Q: What does GLLB-SC give for Si3GeSn2 (I-4m2, no. 119)?
A: The hole mass (harmonic mean over directions) is 0.117 m_e.

Task: estimate the PBE result for Co2Cu3 (Immm, no. 71).
Answer: calculated band gap 0.0 eV

Q: What does PBE+D3(BJ) give for an antimony atom occupying a tungsten lattice site in 2H-WSe2 (P6_3/mmc, no. 194) (1 of 8 replaced) (remark: doubtful)?
A: The net spin moment of the cell is 1 μB.

Q: What does PBEsol give for a sheet of Y2Te2Se?
A: The calculated widest gap near the Fermi level is 0.758 eV and the calculated gap between filled and empty levels is 0.758 eV.